DFT results

When RhTaTe4 (Pmn2_1, #31) (r2SCAN-optimized geometry with lattice parameters a < b < c) is calculated with r²SCAN with spin–orbit coupling (remark: without dispersion, so weakly bound layers or chains may lie too far apart; its Fermi surface is small, so slight doping could change this greatly), the product ρλ of resistivity and mean free path (constant mean free path, along a) is 128 ×10⁻¹⁶ Ω m², the product ρλ of resistivity and mean free path (constant mean free path, along b) is 932 ×10⁻¹⁶ Ω m², the product ρλ of resistivity and mean free path (constant mean free path, along c) is 520 ×10⁻¹⁶ Ω m² and the product ρλ of resistivity and mean free path (constant mean free path, from the conductivity's mean over directions) is 277 ×10⁻¹⁶ Ω m².
We ran DFT (PBEsol) on ReTaSi (Ima2, #46) (r²SCAN meta-GGA geometry, axes labelled b, a, c from longest to shortest) and found that its product ρλ of resistivity and mean free path (constant mean free path, along a) is 38.6 ×10⁻¹⁶ Ω m², its product ρλ of resistivity and mean free path (constant mean free path, along b) is 40.4 ×10⁻¹⁶ Ω m², its product ρλ of resistivity and mean free path (constant mean free path, along c) is 58.6 ×10⁻¹⁶ Ω m² and its product ρλ of resistivity and mean free path (constant mean free path, from the conductivity's mean over directions) is 44.3 ×10⁻¹⁶ Ω m².
We ran hybrid DFT (HSE06) on Pd4Sc5Si6 (Immm, #71) (r2SCAN-optimized geometry with lattice parameters a < b < c) and found that its product ρλ of resistivity and mean free path (constant mean free path, along a) is 25.0 ×10⁻¹⁶ Ω m², its product ρλ of resistivity and mean free path (constant mean free path, along b) is 46.4 ×10⁻¹⁶ Ω m², its product ρλ of resistivity and mean free path (constant mean free path, along c) is 60.6 ×10⁻¹⁶ Ω m² and its product ρλ of resistivity and mean free path (constant mean free path, from the conductivity's mean over directions) is 38.4 ×10⁻¹⁶ Ω m².
When Ru4LaB4 (P4_2/n, #86) (geometry optimized at the r²SCAN level) is calculated with hybrid DFT (HSE06), the product ρλ of resistivity and mean free path (constant mean free path, along a) is 23.4 ×10⁻¹⁶ Ω m², the product ρλ of resistivity and mean free path (constant mean free path, along c) is 14.6 ×10⁻¹⁶ Ω m² and the product ρλ of resistivity and mean free path (constant mean free path, from the conductivity's mean over directions) is 19.5 ×10⁻¹⁶ Ω m².
When IrLiB (Fddd, #70) (r2SCAN-optimized geometry with lattice parameters a < b < c) is calculated with DFT (PBEsol), the product ρλ of resistivity and mean free path (constant mean free path, along a) is 56.0 ×10⁻¹⁶ Ω m², the product ρλ of resistivity and mean free path (constant mean free path, along b) is 42.3 ×10⁻¹⁶ Ω m², the product ρλ of resistivity and mean free path (constant mean free path, along c) is 80.0 ×10⁻¹⁶ Ω m² and the product ρλ of resistivity and mean free path (constant mean free path, from the conductivity's mean over directions) is 55.6 ×10⁻¹⁶ Ω m².
We ran r²SCAN with spin–orbit coupling on PtScGe (Pnma, #62) (r2SCAN cell and atomic positions, with c > a > b) and found that its product ρλ of resistivity and mean free path (constant mean free path, along a) is 24.3 ×10⁻¹⁶ Ω m², its product ρλ of resistivity and mean free path (constant mean free path, along b) is 11.5 ×10⁻¹⁶ Ω m², its product ρλ of resistivity and mean free path (constant mean free path, along c) is 34.7 ×10⁻¹⁶ Ω m² and its product ρλ of resistivity and mean free path (constant mean free path, from the conductivity's mean over directions) is 19.1 ×10⁻¹⁶ Ω m².
We ran LAK on L12 Ni3Ge (geometry optimized at the r²SCAN level) and found that its product ρλ of resistivity and mean free path (constant mean free path) is 22.8 ×10⁻¹⁶ Ω m².
We ran LAK on CuHf2Si4 (Cmcm, #63) (r²SCAN meta-GGA geometry, axes labelled b, a, c from longest to shortest) and found that its product ρλ of resistivity and mean free path (constant mean free path, along a) is 16.1 ×10⁻¹⁶ Ω m², its product ρλ of resistivity and mean free path (constant mean free path, along b) is 51.5 ×10⁻¹⁶ Ω m², its product ρλ of resistivity and mean free path (constant mean free path, along c) is 19.9 ×10⁻¹⁶ Ω m² and its product ρλ of resistivity and mean free path (constant mean free path, from the conductivity's mean over directions) is 22.8 ×10⁻¹⁶ Ω m².
We ran DFT (PBEsol) on NiCaN (P4_2/mmc, #131) (remark: not checked against measurements) and found that its product ρλ of resistivity and mean free path (constant mean free path, along a) is 9.47 ×10⁻¹⁶ Ω m², its product ρλ of resistivity and mean free path (constant mean free path, along c) is 254 ×10⁻¹⁶ Ω m² and its product ρλ of resistivity and mean free path (constant mean free path, averaged over directions) is 14.0 ×10⁻¹⁶ Ω m².
We ran hybrid DFT (HSE06) on LaBi (Fm-3m) (r2SCAN structure) (remark: without dispersion, so weakly bound layers or chains may lie too far apart; its Fermi surface is small, so slight doping could change this greatly) and found that its product ρλ of resistivity and mean free path (constant mean free path) is 166 ×10⁻¹⁶ Ω m².
When Ta3S2 (Aem2, #39) (r²SCAN meta-GGA geometry, axes labelled b, a, c from longest to shortest) is calculated with DFT (PBEsol) (remark: its Fermi surface is small, so slight doping could change this greatly), the product ρλ of resistivity and mean free path (constant mean free path, along a) is 155 ×10⁻¹⁶ Ω m², the product ρλ of resistivity and mean free path (constant mean free path, along b) is 652 ×10⁻¹⁶ Ω m², the product ρλ of resistivity and mean free path (constant mean free path, along c) is 176 ×10⁻¹⁶ Ω m² and the product ρλ of resistivity and mean free path (constant mean free path, from the conductivity's mean over directions) is 219 ×10⁻¹⁶ Ω m².
We ran DFT (r2SCAN) on Ta2Te3 (C2/m) (r2SCAN structure, axes b < c < a) (remark: without dispersion, so weakly bound layers or chains may lie too far apart) and found that its product ρλ of resistivity and mean free path (constant mean free path, from the conductivity's mean over directions) is 57.3 ×10⁻¹⁶ Ω m².
When InAuY (P-62m, #189) (geometry optimized at the r²SCAN level) is calculated with DFT (PBEsol), the product ρλ of resistivity and mean free path (constant mean free path, along a) is 62.6 ×10⁻¹⁶ Ω m², the product ρλ of resistivity and mean free path (constant mean free path, along c) is 10.8 ×10⁻¹⁶ Ω m² and the product ρλ of resistivity and mean free path (constant mean free path, from the conductivity's mean over directions) is 24.0 ×10⁻¹⁶ Ω m².
We ran r²SCAN with spin–orbit coupling on GaPd2 (Pnma, #62) (r2SCAN cell and atomic positions, with c > a > b) and found that its product ρλ of resistivity and mean free path (constant mean free path, along a) is 21.4 ×10⁻¹⁶ Ω m², its product ρλ of resistivity and mean free path (constant mean free path, along b) is 11.3 ×10⁻¹⁶ Ω m², its product ρλ of resistivity and mean free path (constant mean free path, along c) is 10.7 ×10⁻¹⁶ Ω m² and its product ρλ of resistivity and mean free path (constant mean free path, from the conductivity's mean over directions) is 13.1 ×10⁻¹⁶ Ω m².
When C15 Ir2Sc (geometry optimized at the r²SCAN level) is calculated with LAK (remark: the lattice has imaginary phonons at 295 K in one or more functionals), the product ρλ of resistivity and mean free path (constant mean free path) is 20.0 ×10⁻¹⁶ Ω m².
When Lu5Pt3 (P63/mcm) (r2SCAN structure) is calculated with LAK, the product ρλ of resistivity and mean free path (constant mean free path, along a) is 23.1 ×10⁻¹⁶ Ω m², the product ρλ of resistivity and mean free path (constant mean free path, along c) is 12.4 ×10⁻¹⁶ Ω m² and the product ρλ of resistivity and mean free path (constant mean free path, from the conductivity's mean over directions) is 18.0 ×10⁻¹⁶ Ω m².
When vulcanite CuTe (Pmmn, #59) (r2SCAN-optimized geometry with lattice parameters a < b < c) is calculated with r²SCAN with spin–orbit coupling (remark: without dispersion, so weakly bound layers or chains may lie too far apart; the lattice has imaginary phonons at 295 K in one or more functionals), the product ρλ of resistivity and mean free path (constant mean free path, along a) is 9.46 ×10⁻¹⁶ Ω m², the product ρλ of resistivity and mean free path (constant mean free path, along b) is 13.7 ×10⁻¹⁶ Ω m², the product ρλ of resistivity and mean free path (constant mean free path, along c) is 586 ×10⁻¹⁶ Ω m² and the product ρλ of resistivity and mean free path (constant mean free path, from the conductivity's mean over directions) is 16.6 ×10⁻¹⁶ Ω m².
When Au2Na (Fd-3m, #227) (geometry optimized at the r²SCAN level) is calculated with r²SCAN with spin–orbit coupling, the product ρλ of resistivity and mean free path (constant mean free path) is 15.9 ×10⁻¹⁶ Ω m².
When GaPd2Y (Pnma, #62) (r2SCAN-relaxed structure, c < b < a) is calculated with hybrid DFT (HSE06), the product ρλ of resistivity and mean free path (constant mean free path, along a) is 19.5 ×10⁻¹⁶ Ω m², the product ρλ of resistivity and mean free path (constant mean free path, along b) is 11.3 ×10⁻¹⁶ Ω m², the product ρλ of resistivity and mean free path (constant mean free path, along c) is 22.6 ×10⁻¹⁶ Ω m² and the product ρλ of resistivity and mean free path (constant mean free path, from the conductivity's mean over directions) is 16.3 ×10⁻¹⁶ Ω m².
We ran DFT (PBEsol) on AuMg3 (P6_3cm, #185) (geometry optimized at the r²SCAN level) and found that its product ρλ of resistivity and mean free path (constant mean free path, along a) is 14.3 ×10⁻¹⁶ Ω m², its product ρλ of resistivity and mean free path (constant mean free path, along c) is 19.9 ×10⁻¹⁶ Ω m² and its product ρλ of resistivity and mean free path (constant mean free path, from the conductivity's mean over directions) is 15.8 ×10⁻¹⁶ Ω m².
We ran DFT (r2SCAN) on Sn2Rh (I4/mcm, #140) (geometry optimized at the r²SCAN level) and found that its product ρλ of resistivity and mean free path (constant mean free path, along a) is 13.5 ×10⁻¹⁶ Ω m², its product ρλ of resistivity and mean free path (constant mean free path, along c) is 19.4 ×10⁻¹⁶ Ω m² and its product ρλ of resistivity and mean free path (constant mean free path, from the conductivity's mean over directions) is 15.1 ×10⁻¹⁶ Ω m².
When LuB4 (P4/mbm) (r2SCAN structure) is calculated with LAK, the product ρλ of resistivity and mean free path (constant mean free path, along a) is 40.7 ×10⁻¹⁶ Ω m², the product ρλ of resistivity and mean free path (constant mean free path, along c) is 17.9 ×10⁻¹⁶ Ω m² and the product ρλ of resistivity and mean free path (constant mean free path, from the conductivity's mean over directions) is 28.6 ×10⁻¹⁶ Ω m².
When ZrRhGa (P-62m) (r2SCAN structure) is calculated with LAK, the product ρλ of resistivity and mean free path (constant mean free path, along a) is 27.1 ×10⁻¹⁶ Ω m², the product ρλ of resistivity and mean free path (constant mean free path, along c) is 10.8 ×10⁻¹⁶ Ω m² and the product ρλ of resistivity and mean free path (constant mean free path, from the conductivity's mean over directions) is 18.1 ×10⁻¹⁶ Ω m².
We ran LAK on La6Ge3I5 (C2/m, #12) (r2SCAN-relaxed structure, b < c < a) (remark: without dispersion, so weakly bound layers or chains may lie too far apart) and found that its product ρλ of resistivity and mean free path (constant mean free path, from the conductivity's mean over directions) is 73.4 ×10⁻¹⁶ Ω m².